Calculated properties

crystal, space group, theory, N(E_F) [per eV per atom]
Cu₅AlP, "P4/mmm, No. 123", DFT-r2SCAN, 0.28